Simulation summary

At the transition-state theory on rev-vdW-DF2//r2SCAN+rVV10 (no better than guessing on published processes) level, the initial uptake of HfCl4 after the inhibitor pyridine (100 Pa; a layer with a one-molecule gap in each cell wherever it stays) on bare Cu(111) versus amorphous HfO2 with 6.7 OH per nm² (precursor at 10 Pa) (remark: this method missed its lab check on sticking probabilities; first steps on ideal surfaces, not a film's selectivity; one patch of a glass that a learned potential made; the limits are for a further step that takes 1 s or no time; this approach missed its lab check on selectivity; uptake on Cu(111) is rough; uptake on HfO2 may be too high) shows a lower limit of log10 of the uptake rate on Cu(111) over that on HfO2 (150 °C) of -8.8, a lower limit of log10 of the uptake rate on Cu(111) over that on HfO2 (250 °C) of -10.2, a lower limit of log10 of the uptake rate on Cu(111) over that on HfO2 (350 °C) of -11.1, a upper limit of log10 of the uptake rate on Cu(111) over that on HfO2 (150 °C) of 0.0, a upper limit of log10 of the uptake rate on Cu(111) over that on HfO2 (250 °C) of 0.0 and a upper limit of log10 of the uptake rate on Cu(111) over that on HfO2 (350 °C) of -0.1.